Computed values

Within r2SCAN+U shifted to the HSE06 gap, KMgNiAtO6 (P312, trigonal) is found to have a refractive index perpendicular to the c axis at 589 nm of 1.98 and a refractive index along the c axis at 589 nm of 1.75.

CsNaVCl6 (C2, monoclinic) was studied in r2SCAN+U+rVV10 shifted to the HSE06 gap, where its principal index of refraction at λ = 589 nm with vibration direction 30° from c equals 1.80, its refractive index n at 30° from [100] (λ = 589 nm) equals 1.83 and its refractive index at 589 nm for light polarized along b equals 1.86.